Computed values

According to r²SCAN+rVV10, KLaTi₃Bi₃Sb₂ [C2/m] has a total magnetic moment per atom of 0.00 Bohr magnetons per atom.

At the r2SCAN level, Ca₄Nb₂O₉ [P2₁/c] shows a total magnetic moment per atom of 0.00 Bohr magnetons per atom.

At the r²SCANh level, Zr₃O₃N₂ [Cmcm] shows a total magnetic moment per atom of 0.00 Bohr magnetons per atom.

According to r²SCAN+rVV10, Rb₂Sc₂Te₃S [R3m] has a total magnetic moment per atom of 0.00 Bohr magnetons per atom.

According to PBE0, Ni₂RuRe₃O₁₁F [Amm2] has a total magnetic moment per atom of 0.11 Bohr magnetons per atom.

According to HSEsol, BaSc₂Se₄ [Pnma] has a total magnetic moment per atom of 0.00 Bohr magnetons per atom.

According to r2SCAN, ScHf₂GeSi₂ [Cmcm] has a total magnetic moment per atom of 0.00 Bohr magnetons per atom.

At the r2SCAN level, Ga₂Si₂O₇ [C2/c] shows a total magnetic moment per atom of 0.00 Bohr magnetons per atom.

According to r²SCAN+rVV10, AlAsO₃ [P6₃22] has a total magnetic moment per atom of 0.00 Bohr magnetons per atom.

According to PBEsol, Ti₆TlB₁₁ [R3̄m] has a total magnetic moment per atom of 0.00 Bohr magnetons per atom.

At the r2SCAN level, MgSi₂O₅ [Cmme] shows a total magnetic moment per atom of 0.00 Bohr magnetons per atom.

According to r²SCAN+U, Cs₂CoF₆ [Fm3̄m] (remark: the magnetic order is undecided) has a total magnetic moment per atom of 0.11 Bohr magnetons per atom.

At the r2SCAN level, MgIn₁₀Se₈S₈ [R3̄m] shows a total magnetic moment per atom of 0.00 Bohr magnetons per atom.

At the r2SCAN level, K2Bi4O11 [R-3c] shows a total magnetic moment per atom of 0.00 Bohr magnetons per atom.

According to rev-vdW-DF2, AlSeF7 [P-1] has a total magnetic moment per atom of 0.00 Bohr magnetons per atom.

At the HSE06 level, Zn₄SeS₃ [R3m] shows a total magnetic moment per atom of 0.00 Bohr magnetons per atom.

At the r²SCAN+rVV10 level, Cu₂InGaTe₂Se₂ [C2] shows a total magnetic moment per atom of 0.00 Bohr magnetons per atom.

At the r2SCAN level, ZrZnAs₂ [Pmmn] shows a total magnetic moment per atom of 0.00 Bohr magnetons per atom.

According to r2SCAN, LaB₂ [P6/mmm] has a total magnetic moment per atom of 0.00 Bohr magnetons per atom.

At the r2SCAN level, Ti₂AsH [Cmcm] shows a total magnetic moment per atom of 0.00 Bohr magnetons per atom.

At the r²SCAN+rVV10 level, Mg2HgTe3 [Pnnm] shows a total magnetic moment per atom of 0.00 Bohr magnetons per atom.

According to r2SCAN, Sc₂TlB₃ [P6̄m2] has a total magnetic moment per atom of 0.00 Bohr magnetons per atom.

At the r2SCAN level, Sr₄ZrGe₃O₁₂ [Im3̄m] shows a total magnetic moment per atom of 0.00 Bohr magnetons per atom.

According to r2SCAN, PaPt₃ [Pm3̄m] (remark: the magnetic order is undecided) has a total magnetic moment per atom of 0.26 Bohr magnetons per atom.

At the r2SCAN level, Nb₄Mn₃Fe [Im3̄m] (remark: the magnetic order is undecided) shows a total magnetic moment per atom of 0.12 Bohr magnetons per atom.

At the HSEsol level, CaScAl3O7 [P-1] shows a total magnetic moment per atom of 0.00 Bohr magnetons per atom.

According to r2SCAN, Heusler Co₂TaGa has a total magnetic moment per atom of 0.50 Bohr magnetons per atom.

According to r²SCAN+U+rVV10, black dioptase (CuSiO3) [R-3] has a total magnetic moment per atom of 0.00 Bohr magnetons per atom.

At the r²SCANh level, α-MoTe₂ shows a total magnetic moment per atom of 0.00 Bohr magnetons per atom.

According to r2SCAN, BaAg₂HfS₄ [I222] has a total magnetic moment per atom of 0.00 Bohr magnetons per atom.

At the r2SCAN level, AgTeO₃ [P2₁/c] shows a total magnetic moment per atom of 0.00 Bohr magnetons per atom.

According to r2SCAN, NiTi₂Te₄ [P2₁/m] has a total magnetic moment per atom of 0.00 Bohr magnetons per atom.